At the HSE06 level, Ge3AsTe3 (space group R3m) shows a calculated E_gap of 0.4 eV.
At the r2SCAN+rVV10 level, Ga2AsTe (space group P-3m1) shows a bulk modulus B0 of 36 GPa.
According to r²SCAN, TaNb6Al (space group R-3m) has a formation energy with respect to competing phases of 42 meV atom⁻¹ and a DOS at the Fermi level of 1.07 per eV per atom.
At the a model fitted to full electron-phonon transport (PBEsol, on bands fitted to HSE06's, with spin-orbit coupling) level, wurtzite cadmium selenide (space group P6_3mc) (carriers: holes) shows a maximum p-type power factor (direction-averaged, from a model fitted to full matrix elements) of 11 μW/(cm K²).
According to r²SCAN, the CaNd3Te4(10-11) surface (space group R-3m) has a specific surface energy of 0.7 J/m2.
At the r2SCAN+rVV10 level, ReGaGe (space group P4/nmm) shows a calculated smallest valence-to-conduction band separation at the same k-point of 0.69 eV and a calculated SOC-corrected band gap of 0.16 eV.
At the r2SCAN+rVV10 level, the CsGe7P15(10-11) surface (space group R3m) (remark: may be polar) shows a specific surface energy of 0.8 J/m2.
According to HSE06, In2S3 (indium sulfide) (space group Cm) has a calculated E_gap of 2.2 eV. Experiment gives In2S3 (β, I41/amd) a band gap of 2.0 eV (direct).
According to Boltzmann equation in PET-OMat, on a structure that the potential relaxed and DFT didn't, CeSn7O16 (space group P-42_1m) (temperature: 300) has an orientationally averaged κph at T = 300 K from the BTE with MLIP force constants of 8.31 W m⁻¹ K⁻¹, a phonon thermal conductivity in the direction of highest conductivity at 300 K from Boltzmann transport calculations with an ML potential of 8.55 W m⁻¹ K⁻¹, a κL along the lowest-κ direction at 300 K (MLIP, BTE) of 7.82 W m⁻¹ K⁻¹, a κL anisotropy (max/min) at 300 K from the phonon BTE with an ML potential of 1.09, a mean phonon thermal conductivity κph at 300 K for isotopically pure material (Boltzmann transport, machine-learned force field) of 8.49 W m⁻¹ K⁻¹ and an average phonon linewidth-to-frequency ratio at 300 K from the Boltzmann transport equation with a machine-learned interatomic potential of 1.35 %.
At the optB86b-vdW level, Sr2N (space group Fd-3m) shows a net magnetization of 0.0 μ_B/atom.
According to r²SCAN, the (010) surface of MnGeO4 (space group Cmmm) has a specific surface energy of 1.0 J/m2.
At the r2SCANh level, Mn2Ti3SnO12 (space group Cmm2) shows a calculated E_gap of 2.1 eV.
At the HSE06 level, Cs3NbTe4 (space group Pnma) shows a calculated smallest valence-to-conduction band separation at the same k-point of 2.08 eV and a calculated SOC-corrected band gap of 2.00 eV.
At the r²SCAN level, high-pressure orthorhombic tungsten dioxide (temperature: 300) shows a κph ∥ c (300 K, BTE, r2SCAN) of 20.85 W m⁻¹ K⁻¹.
According to r2SCAN+rVV10, CaAg2Te2 (space group P-3m1) has a formation energy of -0.8 eV per atom.
At the derived from displacements and Berry phases for the dielectric response (r2SCAN+U) level, VSbO3 (space group Pnma) shows an average polar-mode frequency ⟨ω⟩ of 165 cm-1.
According to r²SCAN, BaTa4O8 (space group P-6m2) has a cell volume per atom of 15 Å³ per atom.
According to r2SCAN+rVV10, Cs2CaSnCl6 (space group P4) has a formation energy of -2.2 eV per atom.
At the r2SCAN+rVV10 level, the AgMn2InSe4(100) surface (space group I-4) shows a specific surface energy of 0.8 J/m2.
At the r²SCAN level, CrWO4 (space group C2/m) shows a lowest energy among non-FM spin configurations, referenced to FM of -38 meV per magnetic atom.
At the r2SCAN+rVV10 level, Cs2GeICl3 (space group Pnma) shows a density of 3.65 g/cm^3, a formation energy with respect to competing phases of 15 meV atom⁻¹ and a cohesive energy of the solid of 3.22 eV per atom.
According to r2SCAN+U, TaVO4 (space group I4_1md) has a MFP above which phonons contribute half of κL at 300 K from the Boltzmann transport equation with r²SCAN+U of 57.0 nm and a four-phonon scattering fraction for heat-carrying modes at 300 K from the Boltzmann transport equation with r2SCAN+U of 5.8 %.
According to r2SCAN+rVV10, Mn2SnTe4 (space group Pnma) has a density of 5.78 g/cm^3, a formation energy with respect to competing phases of 55 meV atom⁻¹ and a cohesive energy of the solid of 3.28 eV per atom.
At the HSE06 with spin-orbit coupling where it matters, averaged at 300 K level, CsK2P (space group Fm-3m) shows an average hole effective mass (HSE06) of 1.27 m_0.
According to r2SCAN, from the optical spectrum, Ta5GaSn2 (space group I4/mcm) has a free-carrier plasma energy of 3.14 eV.
According to a learned potential, harmonic, on a structure that the potential relaxed and DFT didn't, Ga4V2O11 (space group P2_13) has a lowest zone-center optical phonon frequency (MLIP, imaginary shown as negative) of 30 cm-1, a ML-potential frequency of the top Gamma-point phonon excluding the LO shift of 1068 cm-1, a phonon ω_min over cell-doubling q (ML potential, < 0 if imaginary) of 29 cm-1, a wavenumber of the largest imaginary mode from a machine-learned force field (written as negative, 0 if absent) of 0 cm-1, a highest phonon wavenumber calculated with a machine-learning force field of 1073 cm-1 and a MLIP-predicted mean phonon wavenumber of 408 cm-1.
At the AMSET without the carriers' screening of phonons (r2SCAN's bands fitted to HSE06's, with spin-orbit coupling) level, YScTe2Se2 (space group P-1) (temperature: 600, bands: hse06, carriers: electrons, doping: 19) shows an electron mobility at 600 K (AMSET) of 84 cm2/V·s, a fraction of electron scattering due to polar phonons in the pure crystal at 600 K of 53 %, a Fröhlich scattering rate for electrons in the pristine material at 600 K of 76.8 per ps, a μe (n = 10¹⁹ cm⁻³, 600 K, AMSET) of 75 cm2/V·s, an electrical conductivity at an electron concentration of 10¹⁹ cm⁻³ and 600 K (AMSET) of 121 S/cm and a Seebeck coefficient calculated with AMSET at 600 K and an electron concentration of 10¹⁹ cm⁻³ of -371 μV/K.
At the r²SCAN level, Ru2InGa4Al (space group Pnnm) shows a cell volume per atom of 18 Å³ per atom.
According to PBE0, double perovskite barium lutetium tantalate (remark: without LO-TO splitting) has a highest phonon wavenumber at q = 0 (without LO–TO splitting) of 838 cm-1.
According to r²SCAN, Sc4SbTe3 (space group Pm-3m) has an Ep,mid/Ep,max of the three principal plasma energies of 1, a solar absorptance αs (flat surface) of 57 %, a visible light transmission (VLT) at 10 nm film thickness of 55 %, a LSPR quality factor −ε′/ε″ (λ = 633 nm) of 0.00, a reflectance R at λ = 633 nm of 27 % and a reflectance difference between polarizations at 633 nm of 0 points.
According to HSE06, Cu12Si5O16 (space group I23) has a net magnetization of 0.0 μ_B/atom.
According to r2SCAN+rVV10, the Bi4GeSe7(10-14) surface (space group P-3m1) has a specific surface energy of 0.4 J/m2.